First-principles data

Task: estimate the DFT (LDA) result for Zn₇S₆Se in #44 ((001) biaxial strain, ε∥ = -1.5%, ε⊥ = 0).
Answer: mean electron mass 0.17 electron masses

Task: estimate the DFT (PBEsol) result for ThOs₂Si₂ in #139 (+3% [001] uniaxial strain).
Answer: density of states within about 0.2 eV of the Fermi level 0.547 states/eV per atom, energy relative to the unstrained cell 9.581 meV/atom and uniaxial stress, positive in tension 5.659 GPa

Q: What does DFT (PBE) give for IrPt₃Si₄ in #6 ((001) biaxial strain, ε = -1.5%)?
A: The longest distance from Ir to its first shell of neighbours is 2.972 Å and the strain normal to the (001) plane is 1.375 %.

Task: estimate the optB88-vdW result for MgGeO2 in P4mm (at 1.5 GPa) (remark: doubtful).
Answer: hole mass (harmonic mean over directions) 1.827 m_e

Task: estimate the DFT (PBE) result for NbMoV₂O₈ in #47 ((001) biaxial strain, ε = -0.8%).
Answer: lattice constant a 2.900 Å, lattice constant b 6.616 Å, lattice constant c 6.779 Å, density 5.346 g/cm³, mean distance to the nearest neighbour 1.965 Å and shortest distance from Nb to its first shell of neighbours 1.978 Å

Task: estimate the PBEsol+D3 result for a 2D slab of CuSn₃O₄ (+1.5% in-plane uniaxial strain perpendicular to the shortest lattice vector).
Answer: net moment 0.00 μB per atom

Task: estimate the rigid-ion Morse (force field) result for BaCaZr₂O₆ in #44 (-0.75% [100] uniaxial strain).
Answer: energy relative to the unstrained cell 0.549 meV/atom and uniaxial stress, positive in tension -1.698 GPa

Task: estimate the DFT (r2SCAN) result for Fe₅Co₃Mn₂ in #123.
Answer: density of states within about 0.2 eV of the Fermi level 0.458 states/eV per atom, spin polarisation near the Fermi level 44.97 % and largest spin moment on one atom 2.897 μB

Task: estimate the PBE+D3 result for TlAlPAs in #156.
Answer: volume 25.4 Å³ per atom

Task: estimate the DFT (LDA) result for SrSnO₂ in #36.
Answer: calculated band gap 0.89 eV

Q: What does HSE06@PBE give for ZrSiC₂ in #156 (P3m1 ordered phase, 12% dissimilar pairs)?
A: The calculated band gap is 1.38 eV.

Q: What does DFT (PBE) give for NbIrAl2 in I-4m2 (remark: doubtful: it includes the strain energy of another functional's geometry)?
A: The energy of formation is -0.46 eV per atom.

Task: estimate the PET-OMat-S+D3(BJ) (machine-learned potential) result for W4S3Se5 in P3m1 (+3% biaxial strain in the (0001) plane).
Answer: energy relative to the unstrained cell 24.92 meV/atom and mean in-plane stress, positive in tension 6.719 GPa

Task: estimate the DFT (r2SCAN) result for Ir₅CoAl₆ in #65.
Answer: density of states within about 0.4 eV of the Fermi level 0.184 states/eV per atom, spin polarisation near the Fermi level 38.55 % and largest spin moment on one atom 1.115 μB

Task: estimate the DFT (PBEsol) result for PtNiGe₂ in #26.
Answer: volume 15.0 Å³ per atom

Task: estimate the DFT (PBEsol) result for trigonal Mg₃Sb₂.
Answer: energy of formation -0.38 eV per atom
In experiments on Mg3Sb2 (P-3m1), the formation enthalpy is -71.7 kcal/mol (298 K).

Task: estimate the PET-OMAD-S (machine-learned potential) result for In₃PAsSb in #156 (remark: without LO-TO splitting).
Answer: top optical phonon 301 cm⁻¹

Q: What does GW (G₀W₀@LDA) give for SrHfO₃ in #99?
A: The calculated band gap is 5.79 eV.
Measurements on SrHfO3 (cubic perovskite, Pm-3m) find a band gap of 6.1 eV.

Task: estimate the DFT (PBEsol) result for β-CuCl.
Answer: shear modulus (Hill average) 10.84 GPa, Young's modulus (Hill average) 30.73 GPa, elastic constant C11 72.41 GPa, elastic constant C12 53.87 GPa and elastic constant C13 53.20 GPa
In the lab, CuCl (F-43m) shows a shear modulus of 8.9 GPa and a Young's modulus of 24.8 GPa.

Q: What does r2SCANh give for Pb₂HfTiO₆ in #25 ((001) biaxial strain, ε = +1.6%) (remark: doubtful: the step to a band edge, which was taken from another method's bands, may not hold here)?
A: The calculated band gap is 3.48 eV.

Task: estimate the optB88-vdW result for In₂GaAlO₄ in #162 (remark: doubtful: it includes the strain energy of another functional's geometry).
Answer: energy of formation -2.03 eV per atom

Q: What does DFT (PBE) give for ReRh in #123 (+2% uniaxial deformation along [110], cell otherwise fixed)?
A: The density of states within about 0.2 eV of the Fermi level is 1.002 states/eV per atom, the mean Fermi velocity is 4.806 10⁵ m/s, the energy relative to the unstrained cell is 8.761 meV/atom and the uniaxial stress, positive in tension is 9.504 GPa.

Q: What does DFT (PBE) give for Hf₃Sn₃N₈ in #166 ((11-20) biaxial strain, ε = +1%)?
A: The volume is 13.8 Å³ per atom.

Q: What does PBE+D3(BJ) give for Cs₆PAs in #187?
A: The volume is 48.1 Å³ per atom.

Task: estimate the SevenNet-0 (machine-learned potential) result for TiSiO4 in P4122.
Answer: volume 20.8 Å³ per atom

Task: estimate the DFT (PBEsol) result for SnWO₅ in #6 ((001) biaxial strain, ε = -0.75%).
Answer: lattice constant a 3.766 Å, lattice constant b 3.750 Å, lattice constant c 6.726 Å, density 6.739 g/cm³, mean distance to the nearest neighbour 1.895 Å and shortest distance from Sn to its first shell of neighbours 1.953 Å

Task: estimate the DFT (PBE) result for NaBiTi₂O₆ in #146 (at 4 GPa).
Answer: calculated band gap 2.55 eV
As measured, Na0.5Bi0.5TiO3 (alloy, R3c) at ambient pressure has an optical gap of 3.03 eV (ceramic, direct-gap Tauc extrapolation, UV-visible Tauc plot).

Task: estimate the WC result for SnSiC2 in P3m1.
Answer: calculated smallest direct gap 1.545 eV

Q: What does DFT (PBE) give for NiAs2 in Fm-3m (+1% uniaxial strain along [110])?
A: The density of states within about 0.2 eV of the Fermi level is 0.328 states/eV per atom, the mean Fermi velocity is 5.444 10⁵ m/s, the energy relative to the unstrained cell is -0.575 meV/atom and the uniaxial stress, positive in tension is 0.594 GPa.

Q: What does r2SCAN+rVV10 give for TaC in #194 (NiAs-type before relaxation)?
A: The bulk modulus is 315 GPa.
In experiments on TaC (rock salt, Fm-3m), the bulk modulus is 283 GPa (single crystal, from measured single-crystal elastic constants).

Task: estimate the DFT (PBEsol) result for LiCo₂O₃ in #15.
Answer: energy of formation -1.18 eV per atom

Task: estimate the HSE06@PBE result for BaSeO4 in F-43m (at 2.5 GPa).
Answer: calculated smallest direct gap 5.315 eV